Simulation summary

BaIn₂Te₂Se₂ [F222, orthorhombic] by r2SCAN+rVV10 => shear modulus 15 GPa, tensile modulus 38 GPa
(213̄1)-oriented ThMn₂Co₃ surface [P6/mmm, hexagonal] by DFT (r2SCAN) => surface formation energy 1.8 J m-2